Task: estimate the PET-OMat-S (machine-learned potential) result for ScHfTaO6 (P-31c, No. 163) (ε_biax = -2.25% in the (0001) plane).
Answer: strain energy per atom 15.01 meV per atom and mean in-plane stress σ_∥ (positive = tensile) -8.754 GPa

Task: estimate the LDA result for cubic LaAlO3 (+2% (001) biaxial strain, out-of-plane dimension fixed).
Answer: strain energy per atom 12.30 meV per atom and mean in-plane stress σ_∥ (positive = tensile) 9.516 GPa

Task: estimate the r2SCAN result for ordered Hg0.4Zn0.6Te (I-4m2, No. 119) (ε_biax = +1.5% in the (001) plane).
Answer: strain energy per atom 2.222 meV per atom and mean in-plane stress σ_∥ (positive = tensile) 0.756 GPa

Q: What does MACE-MPA-0 (machine-learned potential) give for ψ-Au3In2 (ε_biax = -0.8% in the (10-10) plane)?
A: The strain energy per atom is 0.114 meV per atom and the mean in-plane stress σ_∥ (positive = tensile) is -0.103 GPa.